Simulation summary

the study of doping limits (r²SCAN+rVV10, against HSE06's band edges) predicts that MgAl2Se4 (space group I-4) has an E_F − E_V at the p-type doping limit of 1.08 eV and an upper limit of the Fermi level under n-type doping, measured down from the CBM of 0.59 eV.
the study of doping limits (r²SCAN, against HSE06's band edges) gives Ag2S3 (space group Fdd2) an E_F − E_V at the p-type doping limit of -0.44 eV.